Computed values

* MnPd4Sn (C2/m): DFT-r2SCAN average atomic basin volume of manganese from Bader analysis 11.3 Å3, average atomic basin volume of palladium from Bader analysis 16.8 Å3, average atomic basin volume of tin from Bader analysis 15.8 Å3